Calculated properties

| compound | symmetry | system | theory | length of lattice vector a [angstrom] | c [angstrom] | density [g/cm3] | mean nearest-neighbour distance [angstrom] | d_min(V–first shell) [angstrom] | longest V–X distance (X = first-shell neighbor) [angstrom] |
|---|---|---|---|---|---|---|---|---|---|
| Ag2GaVTe4 | I-4 | +2% axial strain in the [001] direction | LDA | 6.098 | 12.36 | 6.118 | 2.615 | 2.576 | 2.576 |